Simulation summary

At the DFT (PBEsol) level, Pt₂ZnAg (P4/mmm) ((001) biaxial strain, ε = -1%) shows a lowest zone-centre optic mode frequency (negative when imaginary) of 101.8 1/cm.